Simulation summary

| compound | symmetry | system | method | result | expt. |
|---|---|---|---|---|---|
| Li$_{5}$SbO$_{4}$ | C2/m | - | TPSS | DOS near E$_{F}$ (about ±0.2 eV) 0.340 states/eV per atom | - |
| Fe$_{7}$Co | Pmmm | - | DFT-PBEsol | net spin moment 2.20 μ_B/atom | - |
| FeAg$_{2}$ | Pnma | constrained to the FePd$_{2}$ lattice | DFT-PBEsol | mean NN distance 2.542 Å; Ag-site bond length averaged over the 12 nearest neighbours 2.701 Å | - |
| Fr$_{2}$HfF$_{6}$ | P$\bar{3}$m1 | - | DFT-HSE06 | formation enthalpy -3.58 eV/atom | - |
| beta-brass (CuZn) | Pm$\bar{3}$m | - | DFT-PBEsol | bulk modulus B 135 GPa | bulk modulus = 116.1 GPa (298 K, adiabatic, from single-crystal elastic constants, ultrasonic) |
| MnFe$_{2}$Pt$_{2}$Pd$_{5}$ | P4mm | biaxially strained by -2.4% in the (001) plane | DFT-r2SCAN | net spin moment 1.22 μ_B/atom | - |
| InAl$_{4}$N$_{2}$P$_{3}$ | R3m | +2% biaxial strain parallel to (0001), zero out-of-plane strain | GW (G₀W₀@r²SCAN) | calculated VBM–CBM gap 0.92 eV | - |
| Co | Pm-3n | - | DFT-r2SCAN | DOS near E$_{F}$ (about ±0.2 eV) 1.071 states/eV per atom; spin polarization near E$_{F}$ -76.10 %; maximum spin magnetic moment on a single atom 1.992 μB | Co (P63/mmc): ordered moment = 1.72 μB (for Co, 0 K, neutron diffraction) |